r2SCAN run on Al3TaO7 (space group P-1) finished: enthalpy of formation = -3.2 eV per atom
HSE06+D3 run on chalcopyrite In0.5Al0.5As finished: V/N = 24 Å³/atom